Simulation summary

r²SCAN run on Si dangling bond (backed by two Si and one O) with added H near the interface of SiO2 on Si(001) (model 3), 0.8 Å into the Si from interface 2 (remark: one site in one model; this method missed its lab check) finished: Si-H bond length (charge state 0) = 1.465 Å, harmonic Si-H stretch wavenumber (charge state 0) = 2341 cm-1, anharmonic Si-H stretch wavenumber (charge state 0) = 2284 cm-1, harmonic Si-D stretch wavenumber (charge state 0) = 1684 cm-1, anharmonic Si-D stretch wavenumber (charge state 0) = 1654 cm-1
r²SCAN run on a Si vacancy with added 3 H near the interface of HfO2/SiO2 on Si0.75Ge0.25(001) strained to Si, 3.1 Å into the Si0.75Ge0.25 from interface 1, the upper (001) face of Si0.75Ge0.25 against SiO2 (remark: one site in one model; this method missed its lab check) finished: Si-H bond length (charge state 0) = 1.488 Å, harmonic Si-H stretch wavenumber (charge state 0) = 2168 cm-1, anharmonic Si-H stretch wavenumber (charge state 0) = 2085 cm-1, harmonic Si-D stretch wavenumber (charge state 0) = 1560 cm-1, anharmonic Si-D stretch wavenumber (charge state 0) = 1517 cm-1
r²SCAN run on Si dangling bond (backed by two O and one Si) with added H near the interface of SiO2 on Si0.75Ge0.25(110) strained to Si, 1.4 Å into the amorphous SiO2 from interface 1 (remark: one site in one model; this method missed its lab check) finished: Si-H bond length (charge state 0) = 1.475 Å, harmonic Si-H stretch wavenumber (charge state 0) = 2254 cm-1, anharmonic Si-H stretch wavenumber (charge state 0) = 2188 cm-1, harmonic Si-D stretch wavenumber (charge state 0) = 1622 cm-1, anharmonic Si-D stretch wavenumber (charge state 0) = 1587 cm-1
r²SCAN run on extra H atom at the dangling bond of a Si atom bound to three O atoms near the interface of SiO2 on the (0001) and (000-1) faces of 4H-SiC, 4.6 Å into the amorphous SiO2 from interface 1, the Si face, (0001), of 4H-SiC against SiO2 (remark: one site in one model; this method missed its lab check) finished: Si-H bond length (charge state 0) = 1.459 Å, harmonic Si-H stretch wavenumber (charge state 0) = 2346 cm-1, anharmonic Si-H stretch wavenumber (charge state 0) = 2280 cm-1, harmonic Si-D stretch wavenumber (charge state 0) = 1688 cm-1, anharmonic Si-D stretch wavenumber (charge state 0) = 1654 cm-1
ωB97X-D3(BJ) run on gaseous SiH3O⁻, singlet, anion of: siloxy radical finished: Si-H bond length = 1.528 Å, Si-O distance = 1.566 Å
ωB97X-D3(BJ) run on gaseous SiH3OO⁺, triplet, cation of: silylperoxyl radical (remark: the ion is at best metastable) finished: Si-H bond length = 1.466 Å, Si-O bond length = 2.023 Å, O-O distance = 1.198 Å
r²SCAN run on regular Si-Si bond with added 2 H near the interface of Si4O5N2 on Si(001), 1.0 Å into the Si from interface 1 (remark: one site in one model; this method missed its lab check) finished: Si-H bond length (charge state 0) = 1.495 Å, harmonic Si-H stretch wavenumber (charge state 0) = 2166 cm-1, anharmonic Si-H stretch wavenumber (charge state 0) = 2099 cm-1, harmonic Si-D stretch wavenumber (charge state 0) = 1558 cm-1, anharmonic Si-D stretch wavenumber (charge state 0) = 1524 cm-1
r²SCAN run on undercoordinated Si site (three C neighbors, one dangling bond) to which H has been added near the boundary between Al2O3 and 4H-SiC(0001), 0.9 Å into the 4H-SiC from interface 1, the Si face, (0001), of 4H-SiC against Al2O3 (remark: one site in one model; this method missed its lab check) finished: Si-H bond length (charge state 0) = 1.493 Å, harmonic Si-H stretch wavenumber (charge state 0) = 2154 cm-1, anharmonic Si-H stretch wavenumber (charge state 0) = 2085 cm-1, harmonic Si-D stretch wavenumber (charge state 0) = 1550 cm-1, anharmonic Si-D stretch wavenumber (charge state 0) = 1514 cm-1
r²SCAN run on a Si dangling bond (backed by three Si) with added H near the interface of Si2N2O on Si(001), 1.0 Å into the Si from interface 2 (remark: one site in one model; this method missed its lab check) finished: Si-H bond length (charge state 0) = 1.475 Å, harmonic Si-H stretch wavenumber (charge state 0) = 2279 cm-1, anharmonic Si-H stretch wavenumber (charge state 0) = 2219 cm-1, harmonic Si-D stretch wavenumber (charge state 0) = 1640 cm-1, anharmonic Si-D stretch wavenumber (charge state 0) = 1609 cm-1